DFT results

We ran rev-vdW-DF2 on WS2, 6 layers, AbA CaC AbA BcB AbA BcB stacking (registry given bottom first, anions in caps) (remark: not checked against measurements; this method probably binds layers somewhat too strongly) and found that its interlayer E_bind (per interface) is 22.57 meV/Å^2.